| Crystal | Case | Functional | Remark | Isotropic hyperfine coupling constant A_iso of the 14N nucleus with the most spin density, charge state +1 [MHz] |
|---|---|---|---|---|
| V_O+NH near the interface of amorphous SiO2 on amorphous InGaZnO4 | 3.3 Å into the amorphous InGaZnO4 from interface 1 | DFT-HSE06 | one site in one model; this method missed its lab check | 30.9 |